First-principles data

[PBEsol] CdMgSeTe [#156]: computed VBM–CBM gap = 0.77 eV
[PET-OMAD-S (machine-learned potential)] C3HfNZr3 [#160]: lowest q = 0 optical phonon frequency ν_opt (minus sign if imaginary) = 111.2 cm^-1
[GFN1-xTB (tight binding)] Si2GeSn [P3m1], -1.5% biaxial strain in the (0001) plane: cell volume per atom = 24.6 Å³/atom
[MACE-MPA-0 (machine-learned potential)] AlBGa4Sb6 [#8]: ΔE_f = -0.02 eV per atom
[PW91] O4TiV [#65], +1% strain along [001], no Poisson relaxation: net magnetic moment μ = 0.17 μ_B/atom
[MACE-MPA-0 (machine-learned potential)] NbO4Ti [#51]: ΔE_f = -2.86 eV per atom
[r2SCAN] HfZrN2 [P4/mmm], -3% biaxial strain in the (001) plane, other dimensions held: average DOS within approximately ±0.2 eV of the Fermi level = 0.280 states/eV per atom, mean magnitude of the group velocity on the Fermi surface = 10.82 10⁵ m/s
[PBE+D3] BiS2 (bismuth disulfide) [#12], under biaxial strain of +2% in the (001) plane, other dimensions fixed: elastic strain energy = 7.186 meV/atom, average in-plane stress (tensile positive) = 2.237 GPa